Computed values

Task: estimate the r2SCAN result for ZrTa3C4 (C2/m) (+1.6% [100] uniaxial strain).
Answer: volume 12 Å³ per atom

Task: estimate the rVV10 result for C6H5NS3 (P2_1/m) (under 1 GPa pressure) (remark: doubtful).
Answer: hole mass (harmonic mean over directions) 3.006 m_e

Task: estimate the HSE06 result for lead manganese tungstate (C2/m) (all spins aligned parallel).
Answer: net moment 0.5 μB per atom

Q: What does AM05 give for Co2PdNi9 (P4/mmm)?
A: The net moment is 0.8 μB per atom.

Task: estimate the r2SCAN result for Ag2CoSiTe4 (I-42m).
Answer: energy of formation -0.1 eV per atom

Q: What does vdW-DF2 give for ordered Mg0.5Zn0.5La2Ag (R-3m)?
A: The volume is 31 Å³ per atom.

Q: What does PBEsol give for Co3Au2AgPb2 (Amm2)?
A: The net moment is 0.6 μB per atom.

Q: What does HSE06 give for Zn3STe2 (P3m1)?
A: The energy of formation is -0.7 eV per atom.

Q: What does r2SCAN give for LaY2Co4In2 (C2/m) (remark: doubtful: the average over energy may be far from the value at the Fermi level itself, and can even change the other way)?
A: The density of states within about 0.2 eV of the Fermi level is 0.721 states/eV per atom.

Q: What does r2SCAN give for ordered In0.5Ga0.5P0.75As0.25 (Pm)?
A: The volume is 24 Å³ per atom.

Q: What does BEEF-vdW give for rubidium hydrogen selenide (P2_1/m) (remark: without LO-TO splitting)?
A: The top optical phonon is 2297 cm⁻¹.

Q: What does SevenNet-0 (machine-learned potential) give for AgSn2Se3 (Immm) (biaxially strained by -2% in the (001) plane)?
A: The energy relative to the unstrained cell is 5.039 meV/atom and the mean in-plane stress, positive in tension is -1.636 GPa.

Q: What does PBEsol+DMFT give for ordered RuOBr0.5Cl1.5 (C2)?
A: The largest lasting moment of a d shell in the paramagnet is 0.152 μB and the largest instantaneous moment of a d shell is 1.526 μB.

Q: What does rev-vdW-DF2 give for In2S2Te (R3m)?
A: The lowest optical phonon at the zone centre (negative if imaginary) is 42.47 cm⁻¹.

Task: estimate the MEAM (force field) result for 15R-silicon carbide (+0.8% [1-100] uniaxial strain).
Answer: energy relative to the unstrained cell 0.743 meV/atom and uniaxial stress, positive in tension 2.871 GPa

Q: What does TM give for InAl5As4P2 (P3m1) (under 6 GPa pressure)?
A: The median energy of the optical transitions is 4.682 eV.